Simulation summary

Compound & Space group & Method & Calculated energy gap [eV] \\
\hline
NaPtAs & Cmcm & r²SCAN & 0.0 \\